crystal, symmetry, case, functional, work function [eV]
AuAg5(10-10) surface, "P-62m, #189", 8.6 Å thick film, r2SCAN, 4.15